{"compound": "RbMgLiTe2", "space_group": "I-4m2", "method": "AM05", "remark": "without LO-TO splitting", "highest Γ-point phonon frequency [cm-1]": 313}
{"compound": "MoAu3Ni", "space_group": "C2/c", "method": "EAM (force field)", "volume per atom [A^3/atom]": 16}
{"compound": "Pt₃Cu₅", "space_group": "P4/mmm", "method": "BEEF-vdW", "average DOS within approximately ±0.2 eV of the Fermi level [states/eV per atom]": 0.534}
{"compound": "CsHTe", "space_group": "P2₁/m", "method": "HISS", "electron effective mass [m_e]": 0.45}